{"compound": "Lu2Ru0.5Ti1.5O7", "space_group": "Fd-3m", "system": "random alloy", "method": "r2SCAN meta-GGA", "mean abs. μ_spin in Ru spheres [μB]": 1.20}
{"compound": "ZnV0.5Rh1.5O4", "space_group": "Fd-3m", "system": "random alloy", "method": "r2SCAN+U", "mean abs. μ_spin in V spheres [μB]": 1.54}
{"compound": "Ir0.5Ti0.5O2", "space_group": "P42/mnm", "system": "substitutionally disordered alloy", "method": "r2SCAN meta-GGA", "mean abs. μ_spin in Ir spheres [μB]": 0.14}
{"compound": "Zn(V0.125Al0.875)2O4", "space_group": "I41/amd", "system": "substitutionally disordered alloy", "method": "r2SCAN+U", "mean abs. μ_spin in V spheres [μB]": 1.52}
{"compound": "Ru0.25Co0.75Si", "space_group": "P213", "system": "substitutionally disordered alloy", "method": "r2SCAN meta-GGA", "mean abs. μ_spin in Co spheres [μB]": 0.47, "mean abs. μ_spin in Ru spheres [μB]": 0.13}
{"compound": "W0.75Cr0.25Te2", "space_group": "P63/mmc", "system": "substitutionally disordered alloy", "method": "r2SCAN+rVV10", "mean abs. μ_spin in W spheres [μB]": 0.20}
{"compound": "Mg0.938Cr0.062O", "space_group": "Fm-3m", "system": "substitutionally disordered alloy", "method": "r2SCAN meta-GGA", "mean abs. μ_spin in Cr spheres [μB]": 3.10}
{"compound": "Lu2Ru0.75Sn1.25O7", "space_group": "Fd-3m", "system": "substitutionally disordered alloy", "method": "r2SCAN meta-GGA", "mean abs. μ_spin in Ru spheres [μB]": 1.22}
{"compound": "Ga0.25Fe0.75N", "space_group": "F-43m", "system": "substitutionally disordered alloy", "method": "r2SCAN meta-GGA", "mean abs. μ_spin in Fe spheres [μB]": 3.25, "mean abs. μ_spin in N spheres [μB]": 0.05}
{"compound": "SrRuAsO6", "space_group": "P-31m", "system": "substitutionally disordered alloy", "method": "r2SCAN meta-GGA", "mean abs. μ_spin in O spheres [μB]": 0.05}
{"compound": "BaCo0.75Mg0.25F4", "space_group": "Cc", "system": "substitutionally disordered alloy", "method": "r2SCAN+U", "mean abs. μ_spin in Co spheres [μB]": 2.61}